{"compound": "amorphous Ga-Zn oxide (Ga:Zn = 1:1)", "system": "O atom (bonded to 3 Ga; 2.80 Å from the defect) at an O vacancy holding one H (charge +1; as H on metal; the missing O was bonded to 1 Ga and 3 Zn; nearest metals Ga at 1.9 Å, Zn at 2.1 Å, Zn at 2.7 Å, Ga at 2.8 Å and Zn at 3.1 Å)", "method": "LAK on r²SCAN geometries", "remark": "such values missed their lab check; a learned potential made the glass", "NQCC C_Q for ¹⁷O [MHz]": 5.49}
{"compound": "O vacancy with added 2 H near the interface of SiO2 on the polar faces of 4H-SiC", "system": "a-SiO2, 2.6 Å from interface 1 with the Si-terminated (0001) face of 4H-SiC", "method": "DFT-r2SCAN", "remark": "one site in one model; includes a wider rearrangement of the stack; its rebonding leaves an atom further out short of a bond; the same calculation in HSE06 missed its lab check", "thermodynamic charge-state transition energy (+2/0) measured from the valence band top of 4H-SiC [eV]": 0.65}
{"compound": "interstitial S at the asymmetric 52.2° grain boundary (3 -4 0)/(2 -11 10) (Σ75) in bcc Mo", "system": "site ranked 49 of 93 from the most stable by a learned potential, 0.67 solute atoms per nm²", "method": "PBEsol + Landauer transport", "remark": "the same calculation in r2SCAN missed its lab check on pure metals' clean boundaries", "solute-induced increase in specific grain boundary resistance [fΩ m²]": 0.042, "resistance–area product (RA) [fΩ m²]": 0.948, "mean electron reflection probability for incidence from the (3 -4 0) grain [%]": 53.9, "mean electron reflection probability for incidence from the (2 -11 10) grain [%]": 53.2, "conductance per area from the Landauer formula [×10¹⁵ S/m²]": 0.5647}
{"compound": "c-In2O3", "system": "H_i–O_i center, net magnetization 0 μB (q = +1), 1 μB (q = 0), metastable geometry for q = +1", "method": "HISS", "remark": "a lower electronic state was found; one charge is never the lowest (negative U); one vibration describes it poorly; such barriers missed their lab check, and real ones can be far lower", "classical barrier for electron capture at charge state +1 (configuration-coordinate diagram) [eV]": 0.82}
{"compound": "amorphous Ga-Zn oxide (Ga:Zn = 2:1)", "system": "Zn atom (bonded to 4 O; 2.99 Å from the defect) at interstitial H (charge +1; as a hydroxyl; nearest metals Ga at 2.3 Å, Zn at 2.4 Å, Ga at 2.5 Å, Ga at 2.5 Å and Zn at 2.6 Å)", "method": "LAK on r²SCAN geometries", "remark": "such values missed their lab check; a learned potential made the glass", "⁶⁷Zn quadrupole coupling constant (C_Q) [MHz]": -29.7}
{"compound": "reaction Hf(N(CH3)2)3* → Hf(N(CH3)2)2* + N(CH3)2* on Si-terminated HfSi(210) (axes b < c < a)", "method": "harmonic transition-state theory on RPBE//rev-vdW-DF2", "remark": "the saddle has no imaginary mode on a rigid slab", "base-10 logarithm of the forward reaction rate constant in s⁻¹ at 200 °C": 2.3, "base-10 logarithm of the forward reaction rate constant in s⁻¹ at 300 °C": 4.4, "base-10 logarithm of the forward reaction rate constant in s⁻¹ at 400 °C": 5.8, "log10 of the reverse rate constant in s⁻¹ at 300 °C, per site at unit coverages": 9.7}
{"compound": "CH2C(CH)N adsorbed on Co/Si-terminated CoSi2(110)", "method": "rev-vdW-DF2", "closest C(ads)–Si(surf) contact [angstrom]": 1.89, "closest C(ads)–Co(surf) contact [angstrom]": 2.02, "closest N(ads)–Si(surf) contact [angstrom]": 1.84, "longest intra-adsorbate C-H bond length [angstrom]": 1.14, "C-C bond length of the adsorbed species [angstrom]": 1.48, "C–N bond distance in the adsorbate [angstrom]": 1.33}
{"compound": "AlN(10-10) passivated with one OH group on every outermost Al and one H atom on every outermost N", "system": "band of the Al-O stretch of OH bonded to Al (mixed with the bend of OH bonded to Al; 3 modes per cell) at the reacting site before the step O-H* + SiMe3(NMe2) → O-SiMe3* + HNMe2, 0.9 nm² supercell", "method": "r²SCAN+rVV10", "harmonic band position averaged over modes with intensities as weights [cm^-1]": 786, "ν̃_harm with H replaced by ²H [cm^-1]": 793}